rock-salt SrSe [Fm-3m]
functional: PBE
remark: without LO-TO splitting
highest optical phonon frequency at Γ: 128 cm-1
measured: zone-centre TO phonon = 141 cm⁻¹

PbCl2-type barium chloride, +0.75% equibiaxial strain in (100)
functional: PBEsol
E(ε) − E(0): 0.506 meV atom⁻¹
average in-plane stress (σxx + σyy)/2 (tensile > 0): 0.409 GPa

tetragonal Nb3Si [I-4], -1.5% equibiaxial strain in (001)
functional: AM05
density of states within about 0.4 eV of the Fermi energy: 0.734 states/eV per atom

Cd2SeTe [P3m1], +3% biaxial strain in the (0001) plane, other dimensions held
functional: r²SCAN
lowest ω_opt(Γ) (< 0 if imaginary): 34.56 cm-1

monoclinic HfCo2P12 [C2/c]
functional: PBE
formation enthalpy: -0.43 eV/atom

tetragonal Pb2ZrTiO6 (PZT 50/50) [P4/mmm], P4/mmm symmetry prior to optimization
functional: PBEsol
hole effective mass (harmonic mean over directions): 0.432 m_e

monoclinic VSn2NbS8 [P2/m]
functional: LDA
density of states within about 0.4 eV of the Fermi energy: 0.361 states/eV per atom
spin polarisation in the vicinity of the Fermi level: 36.09 %
maximum local spin moment: 1.097 μB

hexagonal Ti3Co3Ge2Si [P-6]
functional: MACE-MPA-0 (machine-learned potential)
remark: without LO-TO splitting
highest optical phonon frequency at Γ: 409 cm-1